DFT results

Mg2CdZn5O8 [R3m, rhombohedral], V_{O}^0 (site 8 of 8), supercell size: 48 atoms, reference: pure elements | DFT-PBEsol | formation energy: 1.81 eV
BaAl4O7 [C2/c, monoclinic], V_{Al}^0 (site 2 of 2), supercell size: 48 atoms, reference: pure elements | BEEF-vdW (remark: doubtful: it includes the strain energy of another functional's geometry) | formation energy: 12.75 eV
BaMoO3 [R-3m], neutral Mo vacancy (site 1 of 2), 30-atom cell, from the pure elements | DFT-PBEsol | formation energy: -0.11 eV
BaCu2P2 [P4/nmm, tetragonal], V_{P}^0 (4-fold site), supercell size: 30 atoms, reference: pure elements | DFT-PBEsol | formation energy: 0.67 eV
Ni2AuCu [I-4m2, tetragonal], Au_{Ni}^0 (site 1 of 2), supercell size: 32 atoms, reference: pure elements | DFT-PBEsol | formation energy: 0.20 eV
Sc4AsSbBi2 [P2/m, monoclinic], V_{Sc}^0 (next to 2 As, 3 Bi and 1 Sb), supercell size: 32 atoms, reference: pure elements | DFT (r2SCAN) | formation energy: 3.67 eV
In2Ga2S3Te [Pm], neutral In interstitial, 32-atom cell, from the pure elements | PET-OMAD-S (machine-learned potential) | formation energy: 1.44 eV
CsK3Au2Sb2 [Pm, monoclinic], K_{i}^0, supercell size: 32 atoms, reference: pure elements | hybrid DFT (HSE06) (remark: doubtful: it includes the strain energy of another functional's geometry) | formation energy: 1.55 eV
PdNi3GeSi3 [Pm, monoclinic], V_{Ge}^0, supercell size: 32 atoms, reference: pure elements | GAM (remark: doubtful: it includes the strain energy of another functional's geometry) | formation energy: 1.62 eV
Ca2Ni2Zn [Immm, orthorhombic], V_{Ni}^0, supercell size: 40 atoms, reference: pure elements | vdW-DF2 (remark: doubtful: it includes the strain energy of another functional's geometry) | formation energy: 1.08 eV
Ca3Ag3As2Sb [P31m, trigonal], V_{Ca}^0, supercell size: 27 atoms, reference: pure elements | hybrid DFT (HSE06) (remark: doubtful: it includes the strain energy of another functional's geometry) | formation energy: 3.56 eV
In5GaSe3S3 [P1], neutral In interstitial, 36-atom cell, from the pure elements | rev-vdW-DF2 (remark: doubtful: it includes the strain energy of another functional's geometry) | formation energy: 1.45 eV